Computed values

| Compound | Case | Theory | Remark | Result |
|---|---|---|---|---|
| reaction RuO(Cp)* → RuO* + (Cp)* on Ru(10-11) | - | harmonic transition-state theory on RPBE//rev-vdW-DF2 | DFT didn't follow the whole path | decadic logarithm of the forward rate coefficient in s⁻¹ at 200 °C 3.7; decadic logarithm of the forward rate coefficient in s⁻¹ at 300 °C 5.2; decadic logarithm of the forward rate coefficient in s⁻¹ at 400 °C 6.4; log10(k_rev/s⁻¹) at 300 °C, per site at unit coverages 6.8 |
| MoI₂* + H* -> MoI* + HI* on Mo (111) | - | harmonic transition-state theory on r2SCAN+rVV10//rev-vdW-DF2 | the same calculation in rev-vdW-DF2 missed its lab check on barriers; a much lower path may exist; no saddle was found on the path | log10 k_fwd (s⁻¹ per site, unit coverages) at 200 °C -15.7; log10 k_fwd (s⁻¹ per site, unit coverages) at 300 °C -10.1; log10 k_fwd (s⁻¹ per site, unit coverages) at 400 °C -6.3; log10(k_rev/s⁻¹) at 300 °C, per site at unit coverages 12.8 |
| N-N bond scission in adsorbed N₂ to give 2 N* on Ir(111) | - | harmonic transition-state theory on optB88-vdW//rev-vdW-DF2 | the same calculation in rev-vdW-DF2 missed its lab check on barriers | decadic logarithm of the forward rate coefficient in s⁻¹ at 200 °C -14.2; decadic logarithm of the forward rate coefficient in s⁻¹ at 300 °C -9.6; decadic logarithm of the forward rate coefficient in s⁻¹ at 400 °C -6.4; log10(k_rev/s⁻¹) at 300 °C, per site at unit coverages -8.0; log10 of the reactive uptake coefficient per gas-surface collision at T = 300 °C -20.4 |
| SiOC(CF₃)(CHC(CF₃)(O))* → hfac* + Si* on the Rh(211) surface | hfac: hexafluoroacetylacetonate | harmonic transition-state theory on RPBE//rev-vdW-DF2 | the barrier may be too low, as DFT didn't follow the whole path | decadic logarithm of the forward rate coefficient in s⁻¹ at 200 °C -2.8; decadic logarithm of the forward rate coefficient in s⁻¹ at 300 °C -0.2; decadic logarithm of the forward rate coefficient in s⁻¹ at 400 °C 1.7; log10(k_rev/s⁻¹) at 300 °C, per site at unit coverages 4.8 |